the vanadium aluminum nitride V2AlN in P6_3/mmc was studied in PET-OMat-S (machine-learned potential), where its volume equals 12 Å³/atom.